Ba3 K1 O9 Ru2 (space group P6_3/mmc) / WC (remark: doubtful: it includes the strain energy of another functional's geometry) / enthalpy of formation: -1.99 eV per atom
O6 Ru1 Sr2 Ti1 (space group P4/mmm) / revTPSS (remark: doubtful: it includes the strain energy of another functional's geometry) / enthalpy of formation: -2.49 eV per atom
Au1 Br4 Ga1 (space group C2/m) / r2SCAN (remark: doubtful: it includes the strain energy of another functional's geometry) / enthalpy of formation: -0.67 eV per atom
ordered Ge0.75Si0.25 (space group R3m) / PET-OMat-S (machine-learned potential) / enthalpy of formation: 0.02 eV per atom